First-principles data

compound & symmetry & case & theory & remark & result & experiment \\
\hline
B1 MgO & - & - & r²SCAN+rVV10 & - & formation energy from the elements -3.09 eV/atom & formation enthalpy = -603 kJ/mol, or -3.12 eV/atom (from combustion enthalpy of the element) \\
tetragonal Zn$_3$SeTe$_2$ & I$\bar{4}$m2 & +1.2% uniaxial strain along [001] & DFT-PBEsol & without LO-TO splitting & maximum zone-center phonon frequency (no LO-TO splitting) 206 1/cm & - \\
tetragonal CoNi$_4$Si$_{10}$ & I4/m & - & GFN1-xTB (tight binding) & doubtful: it relaxed to a cell whose proportions differ from the given one's by over 8%; without LO-TO splitting & maximum zone-center phonon frequency (no LO-TO splitting) 340 1/cm & - \\
cubic perovskite CsCaCl3 & Pm-3m & +1.5% biaxial strain in the (110) plane & PET-MAD-S 1.6+D3(BJ) (machine-learned potential) & - & atomic volume 31.6 A^3/atom & - \\
Co5Ge2Si3 & P4/mmm & - & DFT-PBE & - & N(E) within ~0.2 eV of E$_F$ 0.595 states/eV per atom; spin polarization around the Fermi energy -26.87 %; max. atomic spin moment m$_s$ 0.666 Bohr magnetons & - \\
MgCdZn3O5 & R3m & - & DFT-PBE & - & formation energy from the elements -1.56 eV/atom & - \\
PbSnNF & - & nanosheet, +2.4% biaxial strain in its plane & DFT-PBEsol & - & CBM depth below vacuum 4.77 eV & - \\
tetragonal Si$_5$CGe$_4$ & I$\bar{4}$m2 & +2% biaxial strain in the (001) plane, other dimensions held & DFT-PBE & - & average nearest-neighbor distance 2.329 Å; shortest bond length from Ge to its first coordination sphere 2.400 Å; longest Ge–neighbour distance in the first coordination sphere 2.407 Å & - \\